Computed values

crystal, case, functional, result
first transition state in the aqueous cleavage of the Zr-O bond of Zr(OH)3-OZr(OH)3 (a cluster model of ZrO2) by H2O2 (keeping its O-O bond), "3 further explicit waters, etchant at 1 mol/L, a path on which the metal first binds the new group; at this point: Zr-O forms", B3LYP-D4/C-PCM, distance between the central Zr and the leaving O 1.978 Å; magnitude of the imaginary frequency ν‡ 85 cm-1; Zr-O distance (forming bond) 3.189 Å; bond angle between the attacking and departing groups 73 deg
fourth intermediate in the aqueous cleavage of the Zr-O bond of Zr(OH)3-OZr(OH)3 (a cluster model of ZrO2) by HO2⁻ (keeping its O-O bond), "3 further explicit waters, etchant at 1 mol/L, a path on which the metal first binds the new group; at this point: with the bond whole and a new group other than water on the metal", B3LYP-D4/C-PCM, distance between the central Zr and the leaving O 2.226 Å
gaseous ZrO⁺, "doublet, cation of: zirconium monoxide", ωB97X-D3(BJ), Zr–O distance 1.682 Å
gaseous ZrOCl⁻, "singlet, anion of: chlorooxozirconium", ωB97X-D3(BJ), Zr–O distance 1.751 Å; Zr–Cl distance 2.440 Å; bond angle ∠(Cl–Zr–O) 113 deg
first intermediate in the aqueous cleavage of the Zr-O bond of Zr(OH)3-OZr(OH)3 (a cluster model of ZrO2) by H2O2 (keeping its O-O bond), "3 further explicit waters, etchant at 1 mol/L, a path on which the metal first binds the new group; at this point: with the bond whole and a new group other than water on the metal", B3LYP-D4/C-PCM, distance between the central Zr and the leaving O 1.925 Å
third intermediate in the aqueous cleavage of the Zr-O bond of Zr(OH)3-OZr(OH)3 (a cluster model of ZrO2) by HO2⁻ (keeping its O-O bond), "3 further explicit waters, etchant at 1 mol/L, a path on which the metal first binds the new group; at this point: with the bond whole and a new group other than water on the metal", B3LYP-D4/C-PCM, distance between the central Zr and the leaving O 1.980 Å
first saddle point along the Zr–O bond-breaking path for ZrF3-OZr(OH)3 (ZrO2 cluster model) + HF + H3O⁺ in water, "3 further explicit waters, etchant at 1 mol/L, its parts already together, a path on which the metal first binds the new group; at this point: Zr-F forms", B3LYP-D4/C-PCM, distance between the central Zr and the leaving O 2.162 Å; magnitude of the imaginary frequency ν‡ 125 cm-1; Zr-F distance (forming bond) 2.974 Å; bond angle between the attacking and departing groups 68 deg
"TS3 (aqueous Zr–O cleavage by HF2⁻, Zr(OH)3-OZr(OH)3 cluster model of ZrO2)", "3 further explicit waters, etchant at 1 mol/L, a path on which the metal first binds the new group; at this point: 2 H transfers", B3LYP-D4/C-PCM, distance between the central Zr and the leaving O 2.092 Å; magnitude of the imaginary frequency ν‡ 1003 cm-1
gaseous Zr(OMe)3(SMe)⁺, "doublet, cation of: (methanethiolato)trimethoxozirconium", ωB97X-D3(BJ), Zr(center)–O(ligand) distance 1.895 Å; Zr–S distance 2.659 Å; θ_min(O–Zr–O) 114 deg; maximum O-Zr-O angle 116 deg; min ∠O-Zr-S 100 deg; widest O–Zr–S angle 107 deg
gaseous Zr(OMe)4, name: tetramethoxozirconium, ωB97X-D3(BJ), Zr(center)–O(ligand) distance 1.932 Å; θ_min(O–Zr–O) 109 deg; maximum O-Zr-O angle 110 deg
gaseous Zr(OH)2⁺, "doublet, cation of: dihydroxozirconium", ωB97X-D3(BJ), Zr(center)–O(ligand) distance 1.857 Å; O–Zr–O interatomic angle 114 deg
"intermediate 2 of the Zr(OH)2F-OZr(OH)3 + HF2⁻ reaction in water (Zr–O scission, cluster model of ZrO2)", "3 further explicit waters, etchant at 1 mol/L, a path on which the metal first binds the new group; at this point: with the bond whole and a new group other than water on the metal", B3LYP-D4/C-PCM, distance between the central Zr and the leaving O 2.180 Å